Calculated properties

According to HSE06 on r2SCAN+rVV10 geometries, Pca2₁ HfO₂ with 6.25% Y on cation sites, compensated by vacancies on 1.56% of O sites (epitaxially strained to the (001) plane of the polar phase at -1% biaxial strain, in its own lowest-energy orientation, single Hf₃₀Y₂O₆₃ SQS) (remark: not checked against measurements) has an energy relative to the polar o-phase (Pca2_1) film of 0.0 meV per formula unit.
According to DFT-LDA, tetragonal (P42/nmc) Hf0.5Zr0.5O2 with Be on 3.12% of the cation sites and compensating vacancies on 1.56% of the O sites (clamped to the polar phase's (111) plane at +2% biaxial strain, in its own lowest orientation, one quasi-random Zr16Hf15BeO63 cell) (remark: the same calculation in r2SCAN+rVV10 missed its lab check; the tetragonal cell is distorted, and is tetragonal only on average) has an energy relative to the polar o-phase (Pca2_1) film of -14.9 meV per formula unit.
According to r2SCAN+rVV10, antipolar orthorhombic (Pbca) ZrO2 with Sc on 12.5% of the cation sites and compensating vacancies on 3.12% of the O sites (clamped to the polar phase's (001) plane at +2% biaxial strain, in its own lowest orientation, one quasi-random Zr28Sc4O62 cell) (remark: not checked against measurements; the polar phase is strongly distorted) has an energy relative to the polar o-phase (Pca2_1) film of -13.6 meV per formula unit.
According to DFT-LDA, monoclinic (P21/c) Hf0.5Zr0.5O2 with La on 12.5% of the cation sites and compensating vacancies on 3.12% of the O sites (clamped to the polar phase's (111) plane at +2% biaxial strain, in its own lowest orientation, one quasi-random Hf14Zr14La4O62 cell) (remark: not checked against measurements; the polar phase is strongly distorted) has an energy relative to the polar o-phase (Pca2_1) film of 18.1 meV per formula unit.
According to r2SCAN+rVV10, HfO₂ with the monoclinic P21/c structure and 6.25% cationic substitution by Sn (epitaxially strained to the (111) plane of the polar phase at +2% biaxial strain, in its own lowest-energy orientation, single Hf₃₀Sn₂O₆₄ SQS) (remark: not checked against measurements) has an energy relative to the polar o-phase (Pca2_1) film of -7.8 meV per formula unit.
At the DFT-LDA level, the antipolar Pbca phase of HfO₂ with Be substituted on 3.12% of the cation sites and 1.56% of the O sites vacant for charge compensation (epitaxially strained to the (111) plane of the polar phase at -2% biaxial strain, in its own lowest-energy orientation, single Hf₃₁BeO₆₃ SQS) (remark: not checked against measurements) shows an energy relative to the polar o-phase (Pca2_1) film of -21.4 meV per formula unit.
At the r2SCAN+rVV10 level, Hf₀.₅Zr₀.₅O₂ with the monoclinic P21/c structure and 12.5% cationic substitution by Ti (epitaxially strained to the (111) plane of the polar phase at -2% biaxial strain, in its own lowest-energy orientation, single Hf₁₄Zr₁₄Ti₄O₆₄ SQS) (remark: not checked against measurements; the monoclinic phase is strongly distorted) shows an energy relative to the polar o-phase (Pca2_1) film of -4.7 meV per formula unit.
According to r2SCAN meta-GGA, Gd-doped tetragonal (P42/nmc) Hf₀.₅Zr₀.₅O₂ with Gd on 12.5% of cation sites and compensating vacancies on 3.12% of O sites (epitaxially strained to the (111) plane of the polar phase at 0% biaxial strain, in its own lowest-energy orientation, single Hf₁₄Zr₁₄Gd₄O₆₂ SQS) (remark: the same calculation in r2SCAN+rVV10 missed its lab check; the tetragonal cell is distorted, and is tetragonal only on average; nearer to cubic than to tetragonal) has an energy relative to the polar o-phase (Pca2_1) film of -15.0 meV per formula unit.